1. Mo₂Sn₂PtS₁₀ (P3̄m1, no. 164): DFT-HSE06 DOS within ~0.4 eV of E_F 0.133 states/eV per atom, spin polarization P close to the Fermi level -45.69 %, largest on-site spin moment 0.142 Bohr magnetons
2. bromine(I) chloride (BrCl) (Cmcm, no. 63), biaxially strained by -1% in the (100) plane: PBEsol+D4 (remark: doubtful: it relaxed to a cell whose proportions differ from the given one's by over 8%) total energy per atom referenced to zero strain 0.621 meV per atom, direction-averaged in-plane stress σ_ip (positive for tension) -0.355 GPa
3. Mo6CuAg (Pm-3): DFT-r2SCAN DOS within ~0.2 eV of E_F 0.787 states/eV per atom
4. WMoO₆ (R3m, no. 160), under 8 GPa: MACE-MPA-0 (machine-learned potential) cell volume per atom 13.9 Å3/atom
5. CdBe₄S₂Se₃ (Imm2, no. 44), +3% axial strain along [010] at fixed cross-section: DFT (LDA) computed minimum vertical band gap 1.942 eV
6. Ti₂Ge (I4/mcm, no. 140), in the unit cell of Hf₂Ge: PET-MAD-S 1.6 (machine-learned potential) (remark: without LO-TO splitting) maximum zone-center phonon frequency (no LO-TO splitting) 255 1/cm
7. ScSbO4 (Cmmm), on the lattice of ScBiO4: DFT-PBEsol (remark: without LO-TO splitting) maximum zone-center phonon frequency (no LO-TO splitting) 658 1/cm
8. RbKBr₂ (Fm3̄m, no. 225), in the unit cell of RbKCl₂: DFT-PBEsol (remark: without LO-TO splitting) maximum zone-center phonon frequency (no LO-TO splitting) 121 1/cm
9. LiAlSnPbO₆ (R3, no. 146): r2SCAN-L (remark: doubtful) orientationally averaged effective hole mass (harmonic average) 2.249 m_0
10. YPdAu₄ (F4̄3m, no. 216): PET-MAD-S 1.6 (machine-learned potential) cell volume per atom 19.1 Å3/atom
11. fluorite-type LuH2 (Fm-3m): HISS lowest optical phonon frequency at Γ (imaginary shown as negative) 995.9 1/cm
12. Na₂AuCoO₄ (Cm, no. 8), biaxially strained by +1.5% in the (100) plane: HSE12s magnetic moment per atom 0.00 Bohr magnetons per atom